Within DFT-r2SCAN, Li14MgO8 (No. 216) is found to have a magnetic moment of 0.00 μB/atom. Within r²SCAN+U, Ba2CoTcO6 (No. 225) is found to have a formation energy of -2.33 eV/atom. Within r²SCAN+rVV10, TlCu2NbS4 (No. 3) is found to have a formation energy of -0.71 eV/atom. Within DFT-HSE06, HgSe (No. 15) is found to have a computed band gap of 1.79 eV. In the lab, HgSe (F-43m) shows a band gap of 0.0 eV (zero-gap material). Within DFT-r2SCAN, Pd6Si2B (No. 189) is found to have a density of 9.88 g/cm³, an energy above competing phases of 57 meV/atom, a cohesive energy of 4.95 eV/atom and a states at Fermi level of 0.33 per eV per atom. Within DFT-r2SCAN, Li2SiN2 (No. 19) is found to have a formation energy of -1.06 eV/atom. Within DFT-r2SCAN, cubic CsLiMoO4 is found to have a magnetic moment of 0.00 μB/atom. Within r²SCAN+rVV10, CsCrCu3As2 (No. 62) is found to have a volume of 19.7 Å³/atom.